Relaxed structures from a DFT study of Cu on Ge's site at the perfect screw dislocation in Ge (Fd-3m)

They can include metastable forms and reference structures, such as a clean host or a free molecule. Learned potentials proposed many of the starting structures, and made any amorphous part.

The defect in the dipole's cell (CuGe575, charge -1), relaxed in r2SCAN:
576
Lattice="21.2816 -19.7002 2.0054 20.7081 19.7002 -2.014 0 0 16.0607" pbc="T T T"
Ge 30.176 10.245 -1.002
Ge 27.846 9.461 -0.773
Ge 13.866 6.912 -0.662
Ge 13.867 9.373 -0.731
Ge 25.533 6.181 -0.562
Ge 16.185 10.215 -0.586
Ge 23.177 10.282 -0.567
Ge 16.177 12.677 -0.555
Ge 25.487 13.585 -0.607
Ge 18.557 6.14 -0.49
Ge 20.873 6.982 -0.479
Ge 20.857 9.442 -0.524
Ge 23.165 12.745 -0.515
Ge 18.494 13.514 -0.473
Ge 18.592 3.682 -0.343
Ge 18.465 15.973 -0.337
Ge 20.773 16.823 -0.312
Ge 20.706 19.279 -0.056
Ge 14.193 -0.473 0.05
Ge 16.452 0.382 -0.033
Ge 40.793 0.404 0.004
Ge 5.834 0.47 0.087
Ge 25.747 -3.675 0.41
Ge 14.116 -2.938 0.374
Ge 30.272 0.375 0.429
Ge 5.714 2.919 0.374
Ge 36.091 3.669 0.413
Ge 28.062 -2.839 0.54
Ge 33.799 2.801 0.579
Ge 8.047 3.671 0.629
Ge 11.826 -6.297 0.749
Ge 11.836 -3.876 0.668
Ge 8.047 6.151 0.731
Ge 30.462 -6.956 0.859
Ge 31.361 6.958 0.877
Ge 10.359 9.427 1.004
Ge 31.359 9.422 0.953
Ge 9.472 -6.992 1.085
Ge 10.361 6.958 1.088
Ge 32.763 -6.102 1.197
Ge 32.72 -3.596 1.231
Ge 29.021 6.22 1.196
Ge 12.691 10.216 1.223
Ge 29.018 3.778 1.258
Ge 26.681 10.28 1.282
Ge 26.674 12.751 1.347
Ge 7.062 -2.778 1.44
Ge 12.755 2.801 1.403
Ge 15.052 6.111 1.394
Ge 17.36 9.406 1.437
Ge 24.352 9.465 1.422
Ge 14.999 13.506 1.435
Ge 15.074 3.649 1.549
Ge 22.047 6.165 1.536
Ge 17.373 6.946 1.49
Ge 24.365 7.004 1.454
Ge 19.678 10.246 1.482
Ge 19.664 12.705 1.526
Ge 21.979 13.545 1.518
Ge 4.747 -3.645 1.563
Ge 35.067 -2.891 1.564
Ge 26.726 2.896 1.584
Ge 10.756 -0.567 1.675
Ge 19.768 2.858 1.7
Ge 22.076 3.705 1.674
Ge 21.945 16.004 1.663
Ge 34.943 -0.429 1.847
Ge 26.683 0.433 1.909
Ge 17.546 -0.451 2.036
Ge 24.411 -0.408 1.989
Ge 2.283 0.437 1.989
Ge 12.973 0.372 1.964
Ge 19.85 0.403 1.98
Ge 37.28 0.385 1.989
Ge 6.973 -0.342 2.115
Ge 20.035 -16.84 2.277
Ge 22.342 -15.986 2.298
Ge 22.237 -3.698 2.304
Ge 17.596 -2.909 2.278
Ge 24.543 -2.852 2.347
Ge 22.32 -13.527 2.434
Ge 19.959 -6.994 2.44
Ge 22.271 -6.154 2.448
Ge 15.288 -3.754 2.383
Ge 37.262 2.834 2.361
Ge 4.543 3.739 2.388
Ge 17.669 -12.745 2.479
Ge 24.635 -12.686 2.51
Ge 17.657 -10.289 2.531
Ge 24.634 -10.225 2.543
Ge 19.972 -9.452 2.484
Ge 15.3 -6.213 2.524
Ge 15.355 -13.577 2.577
Ge 26.957 -6.922 2.617
Ge 10.624 -2.893 2.615
Ge 12.986 -9.501 2.738
Ge 26.951 -9.38 2.684
Ge 12.987 -7.049 2.743
Ge 29.316 -3.646 2.679
Ge 32.562 3.669 2.674
Ge 29.294 -6.12 2.809
Ge 9.202 3.007 2.763
Ge 32.55 6.127 2.821
Ge 9.103 0.597 3.047
Ge 30.109 0.593 3.016
Ge 30.177 10.259 3.018
Ge 33.966 -7.022 3.206
Ge 8.298 -6.134 3.164
Ge 30.21 3.007 3.224
Ge 11.55 6.118 3.166
Ge 8.314 -3.658 3.284
Ge 31.634 -2.875 3.334
Ge 11.555 3.646 3.313
Ge 27.859 6.991 3.268
Ge 13.861 9.409 3.285
Ge 27.851 9.459 3.262
Ge 13.873 6.941 3.356
Ge 16.186 10.224 3.426
Ge 23.174 10.274 3.445
Ge 25.482 13.573 3.395
Ge 18.548 6.133 3.522
Ge 25.534 6.188 3.457
Ge 20.866 6.976 3.532
Ge 20.853 9.436 3.488
Ge 16.171 12.686 3.455
Ge 23.162 12.735 3.497
Ge 18.489 13.521 3.541
Ge 36.255 -3.73 3.566
Ge 3.542 -2.841 3.632
Ge 16.266 2.823 3.617
Ge 25.554 3.729 3.586
Ge 38.572 -2.902 3.69
Ge 23.246 2.888 3.704
Ge 18.58 3.672 3.667
Ge 18.459 15.982 3.678
Ge 20.769 16.826 3.707
Ge 38.523 -0.444 3.936
Ge 27.971 -0.345 3.899
Ge 3.377 -0.395 3.984
Ge 21.017 -0.422 4.016
Ge 16.312 0.375 3.989
Ge 23.305 0.434 3.981
Ge 33.976 0.384 4.019
Ge 40.828 0.404 3.992
Ge 20.693 19.281 3.987
Ge 13.992 -0.488 4.099
Ge 5.636 0.456 4.067
Ge 23.519 -16.809 4.277
Ge 18.866 -16.023 4.324
Ge 18.765 -3.728 4.303
Ge 21.07 -2.876 4.278
Ge 31.772 -0.574 4.342
Ge 18.791 -6.186 4.441
Ge 25.748 -3.643 4.42
Ge 14.112 -2.937 4.388
Ge 5.713 2.92 4.391
Ge 36.068 3.648 4.434
Ge 18.837 -13.562 4.464
Ge 25.808 -13.504 4.52
Ge 21.152 -12.719 4.454
Ge 21.143 -10.258 4.495
Ge 23.462 -9.417 4.536
Ge 16.477 -7.025 4.52
Ge 23.454 -6.954 4.482
Ge 28.066 -2.786 4.536
Ge 14.172 -12.776 4.632
Ge 16.482 -9.482 4.555
Ge 25.774 -6.11 4.578
Ge 11.779 -3.689 4.644
Ge 33.747 2.807 4.587
Ge 28.129 -12.687 4.694
Ge 14.168 -10.324 4.699
Ge 28.13 -10.23 4.707
Ge 11.78 -6.169 4.75
Ge 7.992 3.858 4.684
Ge 8.002 6.278 4.762
Ge 30.466 -6.982 4.885
Ge 31.358 6.961 4.892
Ge 30.458 -9.443 4.96
Ge 10.363 9.43 5.022
Ge 31.357 9.424 4.969
Ge 9.466 -6.973 5.11
Ge 10.356 6.97 5.096
Ge 32.821 -6.29 5.216
Ge 29.042 6.157 5.246
Ge 32.827 -3.87 5.286
Ge 29.047 3.685 5.341
Ge 12.693 10.212 5.274
Ge 26.665 10.302 5.292
Ge 7.071 -2.82 5.421
Ge 15.049 6.101 5.408
Ge 24.347 9.465 5.437
Ge 26.659 12.761 5.363
Ge 12.767 2.762 5.451
Ge 22.04 6.169 5.549
Ge 17.371 6.942 5.506
Ge 24.356 7.004 5.47
Ge 17.359 9.406 5.451
Ge 19.68 10.245 5.496
Ge 19.665 12.707 5.539
Ge 15.01 13.491 5.464
Ge 21.985 13.548 5.53
Ge 4.752 -3.666 5.565
Ge 35.104 -2.929 5.595
Ge 26.718 2.917 5.607
Ge 15.083 3.63 5.57
Ge 9.07 0.549 5.691
Ge 19.759 2.86 5.711
Ge 22.067 3.71 5.687
Ge 21.951 16.009 5.676
Ge 35.181 -0.466 5.938
Ge 26.818 0.467 5.906
Ge 17.543 -0.453 6
Ge 6.854 -0.391 5.982
Ge 24.505 -0.39 6.008
Ge 19.828 0.405 5.967
Ge 37.442 0.377 6.016
Ge 12.857 0.327 6.13
Ge 2.287 0.434 6.056
Ge 20.048 -16.842 6.289
Ge 22.354 -15.995 6.311
Ge 22.248 -3.689 6.321
Ge 17.587 -2.908 6.284
Ge 22.329 -13.534 6.448
Ge 15.283 -3.757 6.402
Ge 24.56 -2.838 6.37
Ge 37.276 2.822 6.368
Ge 4.542 3.738 6.401
Ge 17.66 -12.753 6.498
Ge 24.643 -12.692 6.526
Ge 17.652 -10.293 6.548
Ge 19.969 -9.453 6.503
Ge 19.96 -6.993 6.459
Ge 15.3 -6.214 6.532
Ge 22.276 -6.149 6.466
Ge 15.342 -13.592 6.602
Ge 24.634 -10.234 6.558
Ge 26.95 -6.952 6.626
Ge 9.202 2.874 6.631
Ge 12.979 -9.492 6.724
Ge 26.958 -9.418 6.692
Ge 12.979 -7.033 6.708
Ge 29.269 -3.665 6.671
Ge 32.511 3.639 6.719
Ge 29.274 -6.135 6.817
Ge 10.627 -3.022 6.778
Ge 32.526 6.113 6.836
Ge 31.725 -0.623 6.952
Ge 30.173 10.254 7.033
Ge 10.727 -0.611 7.063
Ge 8.278 -6.13 7.189
Ge 31.622 -3.034 7.216
Ge 11.53 6.112 7.175
Ge 33.974 -7.034 7.289
Ge 8.275 -3.66 7.332
Ge 11.513 3.637 7.297
Ge 27.837 7.032 7.253
Ge 13.866 9.374 7.307
Ge 27.839 9.48 7.259
Ge 30.197 2.879 7.363
Ge 13.866 6.913 7.372
Ge 16.186 10.213 7.445
Ge 25.488 13.581 7.423
Ge 18.558 6.141 7.54
Ge 25.526 6.192 7.471
Ge 20.858 9.442 7.506
Ge 23.178 10.281 7.463
Ge 16.176 12.674 7.48
Ge 23.164 12.744 7.515
Ge 36.272 -3.752 7.6
Ge 3.56 -2.845 7.639
Ge 16.288 2.83 7.644
Ge 25.544 3.735 7.61
Ge 20.875 6.982 7.552
Ge 18.493 13.512 7.56
Ge 38.578 -2.909 7.72
Ge 23.235 2.892 7.715
Ge 18.595 3.683 7.689
Ge 18.462 15.971 7.702
Ge 20.771 16.821 7.722
Ge 33.85 0.313 7.898
Ge 38.536 -0.455 8.008
Ge 3.513 -0.396 8.011
Ge 20.981 -0.421 8.012
Ge 27.846 -0.393 8.027
Ge 16.456 0.384 7.999
Ge 23.28 0.435 7.961
Ge 40.815 0.404 8.034
Ge 20.704 19.276 7.985
Ge 14.196 -0.471 8.081
Ge 5.833 0.469 8.118
Ge 23.516 -16.808 8.305
Ge 18.872 -16.022 8.333
Ge 18.756 -3.725 8.313
Ge 21.061 -2.876 8.288
Ge 30.06 0.555 8.288
Ge 25.749 -3.665 8.436
Ge 14.116 -2.935 8.405
Ge 5.714 2.918 8.406
Ge 36.069 3.62 8.437
Ge 18.841 -13.564 8.476
Ge 25.811 -13.503 8.546
Ge 21.154 -12.721 8.464
Ge 21.143 -10.263 8.508
Ge 23.46 -9.421 8.549
Ge 16.465 -7.028 8.536
Ge 23.451 -6.962 8.497
Ge 18.78 -6.185 8.454
Ge 14.15 -12.775 8.649
Ge 16.473 -9.488 8.571
Ge 25.77 -6.127 8.591
Ge 28.068 -2.822 8.581
Ge 33.755 2.752 8.567
Ge 14.147 -10.306 8.71
Ge 11.836 -3.873 8.7
Ge 8.047 3.67 8.66
Ge 28.123 -12.666 8.761
Ge 28.125 -10.213 8.754
Ge 11.826 -6.293 8.78
Ge 8.046 6.15 8.762
Ge 30.46 -6.972 8.897
Ge 31.356 6.965 8.915
Ge 30.461 -9.438 8.977
Ge 10.357 9.423 9.038
Ge 31.361 9.428 8.986
Ge 9.472 -6.986 9.118
Ge 10.36 6.954 9.119
Ge 32.778 -6.175 9.246
Ge 29.003 6.271 9.243
Ge 32.771 -3.706 9.338
Ge 28.997 3.852 9.32
Ge 12.688 10.21 9.27
Ge 26.68 10.283 9.321
Ge 12.756 2.802 9.435
Ge 15.053 6.112 9.427
Ge 26.674 12.753 9.381
Ge 7.061 -2.778 9.47
Ge 17.374 6.946 9.521
Ge 24.365 7.008 9.492
Ge 17.36 9.406 9.47
Ge 24.352 9.468 9.455
Ge 19.679 10.245 9.514
Ge 15 13.494 9.477
Ge 21.979 13.544 9.549
Ge 4.746 -3.648 9.593
Ge 35.099 -2.936 9.613
Ge 26.718 2.913 9.618
Ge 15.075 3.649 9.581
Ge 22.048 6.167 9.57
Ge 19.663 12.704 9.56
Ge 10.756 -0.566 9.706
Ge 19.771 2.859 9.735
Ge 22.079 3.706 9.713
Ge 21.943 16.002 9.696
Ge 34.994 -0.489 9.925
Ge 24.384 -0.398 10.025
Ge 2.282 0.435 10.024
Ge 12.974 0.373 9.995
Ge 19.852 0.404 10.02
Ge 37.307 0.37 10.016
Ge 26.644 0.45 9.951
Ge 17.548 -0.45 10.071
Ge 6.971 -0.342 10.147
Ge 20.04 -16.841 10.308
Ge 22.345 -15.987 10.329
Ge 22.234 -3.7 10.329
Ge 17.597 -2.908 10.309
Ge 15.289 -3.753 10.414
Ge 24.537 -2.846 10.372
Ge 37.255 2.818 10.392
Ge 4.541 3.738 10.419
Ge 22.321 -13.528 10.465
Ge 17.655 -12.767 10.509
Ge 24.635 -12.687 10.541
Ge 19.964 -9.462 10.515
Ge 19.954 -7.002 10.469
Ge 22.267 -6.158 10.478
Ge 15.335 -13.611 10.604
Ge 17.647 -10.305 10.56
Ge 24.633 -10.227 10.574
Ge 26.954 -6.926 10.646
Ge 15.301 -6.211 10.555
Ge 10.623 -2.891 10.646
Ge 26.948 -9.383 10.714
Ge 29.316 -3.652 10.709
Ge 32.552 3.626 10.707
Ge 12.986 -9.497 10.769
Ge 12.989 -7.046 10.774
Ge 29.288 -6.123 10.838
Ge 9.201 3.008 10.794
Ge 32.55 6.097 10.841
Ge 30.154 0.558 10.899
Ge 9.102 0.597 11.077
Ge 30.178 10.261 11.051
Ge 8.298 -6.131 11.197
Ge 30.203 2.968 11.228
Ge 11.549 6.118 11.199
Ge 33.963 -7.03 11.273
Ge 8.313 -3.655 11.315
Ge 31.626 -2.872 11.336
Ge 11.554 3.645 11.345
Ge 27.861 6.999 11.324
Ge 13.86 9.407 11.326
Ge 27.851 9.464 11.307
Ge 13.872 6.94 11.392
Ge 25.482 13.573 11.429
Ge 25.535 6.191 11.496
Ge 20.854 9.436 11.52
Ge 16.187 10.222 11.461
Ge 23.173 10.275 11.478
Ge 16.171 12.681 11.495
Ge 23.162 12.736 11.529
Ge 36.252 -3.749 11.632
Ge 16.268 2.821 11.649
Ge 25.564 3.732 11.629
Ge 18.549 6.133 11.555
Ge 20.867 6.976 11.565
Ge 18.488 13.52 11.575
Ge 38.564 -2.906 11.733
Ge 3.541 -2.843 11.664
Ge 23.255 2.888 11.743
Ge 18.582 3.673 11.7
Ge 18.456 15.981 11.717
Ge 20.765 16.825 11.74
Ge 28.01 -0.34 11.884
Ge 38.5 -0.45 11.992
Ge 3.375 -0.397 12.018
Ge 33.927 0.329 12.045
Ge 16.313 0.374 12.022
Ge 23.315 0.434 12.033
Ge 40.811 0.398 12.032
Ge 20.684 19.28 12.023
Ge 13.993 -0.487 12.131
Ge 21.025 -0.42 12.058
Ge 5.634 0.456 12.099
Ge 23.518 -16.811 12.31
Ge 18.768 -3.73 12.333
Ge 21.075 -2.877 12.309
Ge 18.858 -16.03 12.351
Ge 25.743 -3.644 12.438
Ge 14.113 -2.937 12.419
Ge 31.712 -0.603 12.355
Ge 5.711 2.92 12.422
Ge 18.833 -13.57 12.494
Ge 21.148 -12.723 12.483
Ge 21.14 -10.262 12.525
Ge 16.476 -7.029 12.55
Ge 23.451 -6.957 12.51
Ge 18.791 -6.189 12.471
Ge 36.059 3.635 12.463
Ge 25.806 -13.505 12.551
Ge 16.479 -9.489 12.585
Ge 23.457 -9.42 12.565
Ge 25.768 -6.112 12.605
Ge 28.053 -2.783 12.554
Ge 33.75 2.767 12.617
Ge 14.166 -12.79 12.661
Ge 28.127 -12.688 12.725
Ge 14.165 -10.334 12.726
Ge 28.126 -10.231 12.738
Ge 11.779 -3.688 12.675
Ge 7.991 3.859 12.716
Ge 11.781 -6.168 12.781
Ge 8.001 6.28 12.793
Ge 30.456 -6.982 12.918
Ge 31.368 6.942 12.919
Ge 30.453 -9.443 12.991
Ge 31.36 9.41 12.994
Ge 9.467 -6.971 13.142
Ge 10.355 6.973 13.128
Ge 10.361 9.435 13.053
Ge 32.794 -6.252 13.266
Ge 32.765 -3.818 13.342
Ge 29.064 6.112 13.279
Ge 12.687 10.228 13.307
Ge 26.665 10.303 13.332
Ge 29.091 3.618 13.386
Ge 15.05 6.096 13.44
Ge 26.659 12.762 13.399
Ge 7.071 -2.819 13.452
Ge 12.766 2.762 13.482
Ge 17.371 6.941 13.537
Ge 24.357 7.005 13.505
Ge 17.36 9.404 13.484
Ge 24.347 9.465 13.47
Ge 19.68 10.245 13.527
Ge 15.004 13.498 13.497
Ge 4.752 -3.665 13.597
Ge 35.064 -2.926 13.641
Ge 26.744 2.902 13.641
Ge 15.082 3.628 13.6
Ge 22.04 6.168 13.582
Ge 19.667 12.706 13.57
Ge 21.986 13.549 13.561
Ge 9.07 0.549 13.721
Ge 19.762 2.859 13.743
Ge 22.07 3.71 13.72
Ge 21.953 16.01 13.706
Ge 26.902 0.454 13.943
Ge 17.544 -0.455 14.033
Ge 35.072 -0.473 14.031
Ge 6.854 -0.39 14.013
Ge 24.562 -0.392 14.046
Ge 19.83 0.403 14.003
Ge 2.28 0.433 14.089
Ge 37.362 0.368 14.061
Ge 12.855 0.326 14.16
Ge 20.037 -16.847 14.321
Ge 22.345 -15.999 14.34
Ge 17.589 -2.91 14.314
Ge 15.284 -3.759 14.432
Ge 22.255 -3.688 14.351
Ge 24.57 -2.841 14.4
Ge 37.263 2.819 14.405
Ge 4.538 3.738 14.432
Ge 22.323 -13.54 14.478
Ge 17.657 -12.758 14.527
Ge 19.969 -9.454 14.533
Ge 19.962 -6.993 14.489
Ge 22.278 -6.149 14.496
Ge 15.34 -13.602 14.63
Ge 24.637 -12.698 14.555
Ge 17.651 -10.297 14.578
Ge 24.627 -10.241 14.587
Ge 15.301 -6.217 14.561
Ge 26.95 -9.425 14.721
Ge 12.979 -7.037 14.737
Ge 26.94 -6.963 14.652
Ge 29.247 -3.675 14.668
Ge 9.201 2.874 14.661
Ge 12.98 -9.497 14.752
Ge 29.255 -6.14 14.848
Ge 10.626 -3.022 14.808
Cu 31.692 -0.479 14.822
Ge 32.547 3.622 14.756
Ge 32.535 6.098 14.864
Ge 10.726 -0.612 15.093
Ge 8.278 -6.13 15.22
Ge 31.5 -2.788 15.18
Ge 11.529 6.113 15.205
Ge 33.962 -7.01 15.322
Ge 11.512 3.638 15.327
Ge 27.851 7.004 15.278
Ge 8.275 -3.66 15.362
Ge 30.276 2.734 15.385
Ge 36.255 -3.745 15.632
Ge 25.554 3.722 15.636
Ge 3.561 -2.843 15.67
Ge 16.286 2.828 15.674
Ge 23.243 2.886 15.744
Ge 38.563 -2.905 15.752
Ge 3.514 -0.394 16.039
Ge 20.998 -0.421 16.041
Ge 38.503 -0.45 16.036
Ge 23.306 0.429 15.987
Ge 33.633 0.386 15.984
Ge 27.974 -0.401 16.078
Ge 23.512 -16.808 16.334
Ge 18.76 -3.724 16.344
Ge 21.068 -2.876 16.318
Ge 18.861 -16.025 16.363
Ge 18.839 -13.566 16.507
Ge 21.151 -12.723 16.493
Ge 21.143 -10.264 16.538
Ge 23.45 -6.965 16.529
Ge 18.783 -6.184 16.485
Ge 25.809 -13.502 16.575
Ge 16.475 -9.487 16.601
Ge 23.458 -9.424 16.579
Ge 16.467 -7.028 16.566
Ge 25.769 -6.134 16.62
Ge 14.155 -12.775 16.679
Ge 14.148 -10.308 16.738
Ge 28.122 -12.663 16.792
Ge 28.126 -10.209 16.782
Ge 30.461 -9.427 17.008
